Computed values

With HSE06, we obtain for trigonal Ga₂AlAs₃ [P3m1] a theoretical smallest direct gap of 1.340 eV.